1. HfZr2Co4As4 [Pm]: DFT-r2SCAN nearest neighbours (Co–As) 2.32 Å, nearest neighbours (Hf–As) 2.64 Å, nearest neighbours (Zr–Co) 2.71 Å
2. Rb2FeF5 [P4/mmm]: r2SCAN+U magnetic moment 0.0 μB per atom
3. polonium monosulfide [P1]: r2SCAN shifted to the HSE06 gap + spin-orbit coupling refractive index at long wavelengths 4.17, electronic permittivity 17.4, refractive index at 589 nm 4.24, birefringence at long wavelengths 1.041, birefringence at 589 nm 1.267, onset of direct absorption at 1 per μm 1.12 eV
4. LaAg5Al2 [Immm]: DFT-r2SCAN colour CIELAB (L*) 85, colour CIELAB (a*) 0.00, colour CIELAB (b*) 9, colour CIELAB (C*) 9
5. CsCe2Br7 [Pnma]: r2SCAN+U shifted to the HSE06 gap refractive index at long wavelengths 1.74, electronic permittivity 3.02, refractive index at 589 nm 1.76, birefringence at long wavelengths 0.031, birefringence at 589 nm 0.034, Abbe number 42
6. double perovskite Ba2CdReO6: DFT-r2SCAN density 7.66 g/cm³
7. LaMgSn [P4/nmm]: DFT-r2SCAN reflectance (450 nm) 54 %, reflectance (550 nm) 49 %, reflectance (633 nm) 52 %, reflectance (650 nm) 52 %
8. Ti4PdIn [P4/mmm]: DFT-r2SCAN unscreened plasma energy of free electrons 3.75 eV, least unscreened plasma energy over polarisations 2.61 eV, lowest plasmon 14.00 eV, plasmonic quality −ε1/ε2 at 633 nm 0.10, sunlight absorbed by an opaque piece 42 %, daylight through a 10 nm film 21 %
9. Ca2Rh3PdGa4 [P-4m2]: DFT-r2SCAN mean Bader basin volume (Ca) 13.6 Å³, mean Bader basin volume (Rh) 23.3 Å³, mean Bader basin volume (Pd) 20.8 Å³, mean Bader basin volume (Ga) 15.8 Å³
10. ScNi8P2 [C2/m]: DFT-r2SCAN electrons per atom (filled shells, Sc 3d) 1.9, band centre from the Fermi level (filled shells, Sc 3d) -2.72 eV, electrons per atom (filled shells, Ni 3d) 8.9, band centre from the Fermi level (filled shells, Ni 3d) -2.17 eV, electrons per atom (filled shells, P 3p) 3.8, band centre from the Fermi level (filled shells, P 3p) -5.78 eV
11. LaTiAs2 [R-3m]: DFT-r2SCAN band centre from the Fermi level (filled shells, As 4s) -10.87 eV, electrons per atom (filled shells, As 4p) 3.8, band centre from the Fermi level (filled shells, As 4p) -2.96 eV
12. Ca2NiAuN [P4/mmm]: DFT-r2SCAN mean interband ε2 from 800 to 2500 nm 17